Computed values

| crystal | space group | system | method | nearest-neighbor As-Se distance (charge state +2) [Å] | displacement of As from the lattice site in charge state +2 [Å] |
|---|---|---|---|---|---|
| MgSe4Zn3 | P-43m, No. 215 | As_Se center, an ordered alloy | r²SCAN | 2.47 | 1.00 |